First-principles data

According to r²SCAN, CaTm3Mn4C4 in P-4m2 has a formation enthalpy of -0.29 eV/atom.
According to r²SCAN+rVV10, BaCl2 in I41/amd has a formation enthalpy of -2.84 eV/atom. As measured, BaCl2 (Pnma) has a formation enthalpy of -2.954 eV/atom (298 K).
According to HSE, Rb2KNaTc2O3(PO4)2 in R3 has a formation enthalpy of -2.02 eV/atom.
At the r²SCAN level, Mg2Ga2O5 in P-1 shows a formation enthalpy of -2.50 eV/atom.
At the r²SCAN+rVV10 level, Be4P2Te in I-4m2 shows a formation enthalpy of -0.31 eV/atom.
At the r²SCAN level, ThMn2B2 in I4/mmm shows a formation enthalpy of -0.30 eV/atom.
At the r²SCAN level, Na3Os5Pb2 in P-3m1 shows a formation enthalpy of -0.03 eV/atom.
At the r²SCAN level, Sr3Au2O4 in P21/c shows a formation enthalpy of -2.01 eV/atom.
At the r²SCAN level, BaCr5Fe3 in P-3m1 shows a formation enthalpy of 0.21 eV/atom.
According to r²SCAN, LuGaHfO5 in Pnma has a formation enthalpy of -3.24 eV/atom.
According to r²SCAN+rVV10, NaInHfGeTe6 in C2 (ISPIN = 1) has a formation enthalpy of -0.48 eV/atom.
At the r²SCAN level, TlAgS2 in P-1 (ISPIN = 1) shows a formation enthalpy of -0.17 eV/atom.
At the r²SCAN level, Cu2ZrRuO6 in P2/m shows a formation enthalpy of -1.63 eV/atom.
According to r²SCAN, SrScRhS4 in Pnma has a formation enthalpy of -1.69 eV/atom.
At the r²SCAN level, GaMoO2 in P-6m2 shows a formation enthalpy of -1.40 eV/atom.
At the HSEsol level, cesium silver indium chloride double perovskite in Fm-3m shows a formation enthalpy of -1.56 eV/atom.
According to r²SCAN+rVV10, Zr2SnS6 in C2/m has a formation enthalpy of -1.33 eV/atom.
According to r²SCAN+rVV10, Zn2AuSbO6 in P42/mmc has a formation enthalpy of -1.20 eV/atom.
According to r²SCAN+rVV10, Th5CdAs4 in R-3m has a formation enthalpy of -1.24 eV/atom.
At the r²SCAN level, YCuOSe in P4/nmm shows a formation enthalpy of -2.18 eV/atom.
According to r²SCAN+rVV10, Mg2SnMoSe6 in R-3m has a formation enthalpy of -0.64 eV/atom.
At the r²SCAN level, Hf3WN6 in I212121 (ISPIN = 1) shows a formation enthalpy of -1.45 eV/atom.
At the r²SCAN level, Li2Pd in Fm-3m shows a formation enthalpy of -0.07 eV/atom.
According to r²SCAN, Sr4O2(SO4)S in P-1 has a formation enthalpy of -2.55 eV/atom.
At the r²SCAN+U level, Y2Mn2O5 in Cm shows a formation enthalpy of -2.93 eV/atom.
At the r²SCAN+U level, Cs4Li2Cu4CoAlF24 in P2/m shows a formation enthalpy of -2.49 eV/atom.
According to r²SCAN, La2SiO5 (lanthanum oxyorthosilicate) in C2/c (ISPIN = 1) has a formation enthalpy of -3.58 eV/atom.
According to r²SCAN+rVV10, Sn2SbO6 in P-1 has a formation enthalpy of -1.81 eV/atom.
According to rev-vdW-DF2, NO2 in Pnma has a formation enthalpy of -0.20 eV/atom.
According to HSE, In(NO3)3 (indium nitrate) in R-3c has a formation enthalpy of -0.47 eV/atom. As measured, In(NO3)3 (phase not stated) has a formation enthalpy of -632 kJ/mol (298.15 K).
At the r²SCAN+rVV10 level, Ag4Cr5V3Se16 in P2/m shows a formation enthalpy of -0.67 eV/atom.
At the r²SCAN level, ordered Ba0.6Ca0.4O in P1 shows a formation enthalpy of -2.89 eV/atom.